Calculated properties

Crystal, Case, Method, Remark, "Activation energy of the defect's diffusivity at charge +2, 100 to 400 °C [eV]", "log₁₀(D₀ / cm² s⁻¹) for charge state +2, 100–400 °C"
O-vacancy defect in a-InGaZnO4 cooled at 3 K ps⁻¹, "structure 4, 168 atoms per cell", HSE06 (relaxed in HSE06) + transition-state theory with r²SCAN prefactors, a learned potential made the glass; not checked against measurements, 2.19, 0.3